Simulation summary

At the ωB97M-V/SMD//B3LYP-D4 level, the first transition state in the aqueous cleavage of the Ge-O bond of GeH2(GeH3)-OH (a cluster model of germanium) by H3PO4 (3 further explicit waters, etchant at 1 mol/L, associative path; at this point: Ge-O forms and H transfer) shows a Ge-O Wiberg bond order (bond to the leaving group) of 0.53, an intrinsic atomic orbital charge on the central Ge of 0.66 e, an intrinsic atomic orbital charge on the leaving O of -0.80 e and a Ge-O Wiberg bond order (forming bond) of 0.18.

According to ωB97M-V/SMD//B3LYP-D4, the second activated complex formed when an aqueous OH⁻ ion cleaves the germanium–oxygen bond of the GeO$_2$ model compound Ge(OH)F$_2$-OGe(OH)$_3$ (3 further explicit waters, etchant at 1 mol/L, associative path; at this point: H transfer) has a Ge-O Wiberg bond order (bond to the leaving group) of 0.71, an intrinsic atomic orbital charge on the central Ge of 1.80 e and an intrinsic atomic orbital charge on the leaving O of -0.95 e.

According to ωB97M-V/SMD//B3LYP-D4, the second intermediate in the aqueous cleavage of the Ge-O bond of GeCl3-OGeH3 (a cluster model of GeO2) by OH⁻ (3 further explicit waters, etchant at 1 mol/L, associative path; at this point: adduct) has a Ge-O Wiberg bond order (bond to the leaving group) of 0.66, an intrinsic atomic orbital charge on the central Ge of 1.32 e and an intrinsic atomic orbital charge on the leaving O of -0.91 e.

At the ωB97M-V/SMD//B3LYP-D4 level, the second transition state in the aqueous cleavage of the Ge-O bond of Ge(OH)3-OSiH3 (a cluster model of SiGe's oxide) by H2SO4 (3 further explicit waters, etchant at 1 mol/L, its parts already together, associative path; at this point: H transfer) shows a Ge-O Wiberg bond order (bond to the leaving group) of 0.48, an intrinsic atomic orbital charge on the central Ge of 1.75 e and an intrinsic atomic orbital charge on the leaving O of -0.89 e.

At the ωB97M-V/SMD//B3LYP-D4 level, the first transition state in the aqueous cleavage of the Ge-O bond of Ge(OH)2F-OSiH3 (a cluster model of SiGe's oxide) by HF (3 further explicit waters, etchant at 1 mol/L, associative path; at this point: Ge-F forms and H transfer) shows a Ge-O Wiberg bond order (bond to the leaving group) of 0.76, an intrinsic atomic orbital charge on the central Ge of 1.83 e, an intrinsic atomic orbital charge on the leaving O of -0.97 e and a Ge-F Wiberg bond order (forming bond) of 0.11.

At the ωB97M-V/SMD//B3LYP-D4 level, the second intermediate in the aqueous cleavage of the Ge-O bond of Ge(OH)2F-OGe(OH)3 (a cluster model of GeO2) by water (3 further explicit waters, in pure water, associative path; at this point: adduct) shows a Ge-O Wiberg bond order (bond to the leaving group) of 0.68, an intrinsic atomic orbital charge on the central Ge of 1.76 e and an intrinsic atomic orbital charge on the leaving O of -0.94 e.

At the ωB97M-V/SMD//B3LYP-D4 level, the first intermediate in the aqueous cleavage of the Ge-O bond of GeCl2(OH)-OGeH3 (a cluster model of GeO2) by HCl (3 further explicit waters, etchant at 1 mol/L, its parts already together, associative path; at this point: adduct) shows a Ge-O Wiberg bond order (bond to the leaving group) of 0.72, an intrinsic atomic orbital charge on the central Ge of 1.33 e and an intrinsic atomic orbital charge on the leaving O of -0.89 e.

At the ωB97M-V/SMD//B3LYP-D4 level, the first intermediate in the aqueous cleavage of the Ge-O bond of GeH(GeH3)2-OH (a cluster model of germanium) by F⁻ (3 further explicit waters, etchant at 1 mol/L, associative path; at this point: adduct) shows a Ge-O Wiberg bond order (bond to the leaving group) of 0.56, an intrinsic atomic orbital charge on the central Ge of 0.59 e, an intrinsic atomic orbital charge on the leaving O of -0.90 e and a Ge-F Wiberg bond order (new bond) of 0.20.

At the ωB97M-V/SMD//B3LYP-D4 level, the first intermediate in the aqueous cleavage of the Ge-O bond of GeF3-OSiH3 (a cluster model of SiGe's oxide) by HF with H3O⁺ (3 further explicit waters, etchant at 1 mol/L, its parts already together, associative path; at this point: adduct) shows a Ge-O Wiberg bond order (bond to the leaving group) of 0.69, an intrinsic atomic orbital charge on the central Ge of 1.93 e and an intrinsic atomic orbital charge on the leaving O of -0.95 e.

At the ωB97M-V/SMD//B3LYP-D4 level, the first intermediate in the aqueous cleavage of the Ge-O bond of Ge(OH)2F-OSiH3 (a cluster model of SiGe's oxide) by HF (3 further explicit waters, etchant at 1 mol/L, associative path; at this point: adduct) shows a Ge-O Wiberg bond order (bond to the leaving group) of 0.72, an intrinsic atomic orbital charge on the central Ge of 1.81 e and an intrinsic atomic orbital charge on the leaving O of -0.98 e.

At the ωB97M-V/SMD//B3LYP-D4 level, the second intermediate in the aqueous cleavage of the Ge-O bond of Ge(OH)F2-OGe(OH)3 (a cluster model of GeO2) by HF2⁻ (3 further explicit waters, etchant at 1 mol/L, associative path; at this point: adduct) shows a Ge-O Wiberg bond order (bond to the leaving group) of 0.55, an intrinsic atomic orbital charge on the central Ge of 1.82 e and an intrinsic atomic orbital charge on the leaving O of -0.93 e.

According to ωB97M-V/SMD//B3LYP-D4, the third intermediate in the aqueous cleavage of the Ge-O bond of Ge(OH)2F-OGe(OH)3 (a cluster model of GeO2) by HF (3 further explicit waters, etchant at 1 mol/L, associative path; at this point: adduct) has a Ge-O Wiberg bond order (bond to the leaving group) of 0.62, an intrinsic atomic orbital charge on the central Ge of 1.78 e and an intrinsic atomic orbital charge on the leaving O of -0.96 e.

At the ωB97M-V/SMD//B3LYP-D4 level, the first transition state in the aqueous cleavage of the Ge-O bond of Ge(OH)3-OSiH3 (a cluster model of SiGe's oxide) by HF2⁻ with NH4⁺ (3 further explicit waters, etchant at 1 mol/L, its parts already together, associative path; at this point: Ge-F forms) shows a Ge-O Wiberg bond order (bond to the leaving group) of 0.67, an intrinsic atomic orbital charge on the central Ge of 1.76 e, an intrinsic atomic orbital charge on the leaving O of -0.98 e and a Ge-F Wiberg bond order (forming bond) of 0.14.

At the ωB97M-V/SMD//B3LYP-D4 level, the second transition state in the aqueous cleavage of the Ge-O bond of Ge(OH)3-OSiH3 (a cluster model of SiGe's oxide) by HF (3 further explicit waters, etchant at 1 mol/L, associative path; at this point: H transfer) shows a Ge-O Wiberg bond order (bond to the leaving group) of 0.45, an intrinsic atomic orbital charge on the central Ge of 1.77 e and an intrinsic atomic orbital charge on the leaving O of -0.89 e.

At the ωB97M-V/SMD//B3LYP-D4 level, the fourth transition state in the aqueous cleavage of the Ge-O bond of Ge(OGeH3)(OH)2-OGeH3 (a cluster model of GeO2) by water (3 further explicit waters, in pure water, associative path; at this point: Ge-O breaks) shows a Ge-O Wiberg bond order (bond to the leaving group) of 0.19, an intrinsic atomic orbital charge on the central Ge of 1.73 e and an intrinsic atomic orbital charge on the leaving O of -0.83 e.

At the ωB97M-V/SMD//B3LYP-D4 level, the second intermediate in the aqueous cleavage of the Ge-O bond of Ge(OH)3-OSiH3 (a cluster model of SiGe's oxide) by H2SO4 (3 further explicit waters, etchant at 1 mol/L, its parts already together, associative path; at this point: adduct) shows a Ge-O Wiberg bond order (bond to the leaving group) of 0.41, an intrinsic atomic orbital charge on the central Ge of 1.75 e and an intrinsic atomic orbital charge on the leaving O of -0.83 e.

According to ωB97M-V/SMD//B3LYP-D4, the fourth transition state in the aqueous cleavage of the Ge-O bond of Ge(OH)2F-OGe(OH)3 (a cluster model of GeO2) by HF (3 further explicit waters, etchant at 1 mol/L, associative path; at this point: H transfer) has a Ge-O Wiberg bond order (bond to the leaving group) of 0.63, an intrinsic atomic orbital charge on the central Ge of 1.78 e and an intrinsic atomic orbital charge on the leaving O of -0.95 e.

According to ωB97M-V/SMD//B3LYP-D4, the first intermediate species in the splitting of the Ge–O linkage of GeF$_3$–OGe(OH)$_3$ (a molecular cluster model of GeO$_2$) by HF attack in water (3 further explicit waters, etchant at 1 mol/L, associative path; at this point: adduct) has a Ge-O Wiberg bond order (bond to the leaving group) of 0.73, an intrinsic atomic orbital charge on the central Ge of 1.91 e and an intrinsic atomic orbital charge on the leaving O of -0.93 e.

According to ωB97M-V/SMD//B3LYP-D4, the second activated complex formed when an aqueous H$_2$PO$_4$⁻ ion cleaves the germanium–oxygen bond of the GeO$_2$ model compound Ge(OH)$_3$-OGe(OH)$_3$ (3 further explicit waters, etchant at 1 mol/L, associative path; at this point: H transfer) has a Ge-O Wiberg bond order (bond to the leaving group) of 0.43, an intrinsic atomic orbital charge on the central Ge of 1.73 e and an intrinsic atomic orbital charge on the leaving O of -0.86 e.

According to ωB97M-V/SMD//B3LYP-D4, the second transition state in the aqueous cleavage of the Ge-O bond of GeCl3-OGeH3 (a cluster model of GeO2) by HCl (3 further explicit waters, etchant at 1 mol/L, its parts already together, associative path; at this point: H transfer) has a Ge-O Wiberg bond order (bond to the leaving group) of 0.51, an intrinsic atomic orbital charge on the central Ge of 1.10 e and an intrinsic atomic orbital charge on the leaving O of -0.83 e.

At the ωB97M-V/SMD//B3LYP-D4 level, the second intermediate in the aqueous cleavage of the Ge-O bond of Ge(OH)3-OH by H2O2 (keeping its O-O bond) (3 further explicit waters, etchant at 1 mol/L, associative path; at this point: adduct) shows a Ge-O Wiberg bond order (bond to the leaving group) of 0.37, an intrinsic atomic orbital charge on the central Ge of 1.73 e and an intrinsic atomic orbital charge on the leaving O of -0.70 e.

At the ωB97M-V/SMD//B3LYP-D4 level, the fourth transition state in the aqueous cleavage of the Ge-O bond of GeCl(OH)2-OGeH3 (a cluster model of GeO2) by water (3 further explicit waters, in pure water, associative path; at this point: Ge-O breaks) shows a Ge-O Wiberg bond order (bond to the leaving group) of 0.12, an intrinsic atomic orbital charge on the central Ge of 1.60 e and an intrinsic atomic orbital charge on the leaving O of -0.84 e.

According to ωB97M-V/SMD//B3LYP-D4, the second intermediate in the aqueous cleavage of the Ge-O bond of Ge(OH)3-OGeH3 (a cluster model of GeO2) by water (3 further explicit waters, in pure water, associative path; at this point: adduct) has a Ge-O Wiberg bond order (bond to the leaving group) of 0.63, an intrinsic atomic orbital charge on the central Ge of 1.70 e and an intrinsic atomic orbital charge on the leaving O of -0.91 e.

At the ωB97M-V/SMD//B3LYP-D4 level, the first transition state in the aqueous cleavage of the Ge-O bond of Ge(OH)3-OH by H3PO4 (3 further explicit waters, etchant at 1 mol/L, associative path; at this point: Ge-O forms and H transfer) shows a Ge-O Wiberg bond order (bond to the leaving group) of 0.76, an intrinsic atomic orbital charge on the central Ge of 1.74 e, an intrinsic atomic orbital charge on the leaving O of -0.87 e and a Ge-O Wiberg bond order (forming bond) of 0.38.

At the ωB97M-V/SMD//B3LYP-D4 level, the second transition state for Ge–O bond cleavage by aqueous F⁻ in the GeO$_2$ cluster model GeCl$_3$-OGeH$_3$ (3 further explicit waters, etchant at 1 mol/L, associative path; at this point: Ge-O forms) shows a Ge-O Wiberg bond order (bond to the leaving group) of 0.72, an intrinsic atomic orbital charge on the central Ge of 1.31 e, an intrinsic atomic orbital charge on the leaving O of -0.90 e and a Ge-O Wiberg bond order (forming bond) of 0.05.

According to ωB97M-V/SMD//B3LYP-D4, the second intermediate in the aqueous cleavage of the Ge-O bond of GeCl3-OGeH3 (a cluster model of GeO2) by water (3 further explicit waters, in pure water, associative path; at this point: adduct) has a Ge-O Wiberg bond order (bond to the leaving group) of 0.72, an intrinsic atomic orbital charge on the central Ge of 1.33 e and an intrinsic atomic orbital charge on the leaving O of -0.89 e.

According to ωB97M-V/SMD//B3LYP-D4, TS1 for Ge-O cleavage of Ge(OH)$_2$F-OGe(OH)$_3$ (GeO$_2$ cluster model) by aqueous F⁻ (3 further explicit waters, etchant at 1 mol/L, associative path; at this point: Ge-F forms) has a Ge-O Wiberg bond order (bond to the leaving group) of 0.77, an intrinsic atomic orbital charge on the central Ge of 1.82 e, an intrinsic atomic orbital charge on the leaving O of -0.94 e and a Ge-F Wiberg bond order (forming bond) of 0.10.

At the ωB97M-V/SMD//B3LYP-D4 level, the second intermediate in the aqueous cleavage of the Ge-O bond of Ge(OGeH3)(OH)2-OGeH3 (a cluster model of GeO2) by H2O2 (keeping its O-O bond) (3 further explicit waters, etchant at 1 mol/L, associative path; at this point: adduct) shows a Ge-O Wiberg bond order (bond to the leaving group) of 0.42, an intrinsic atomic orbital charge on the central Ge of 1.71 e and an intrinsic atomic orbital charge on the leaving O of -0.78 e.